Simulation summary

Calculations on CuAgSiS₃ in P2₁ with r2SCANh yield a volume of 19.3 Å³ per atom.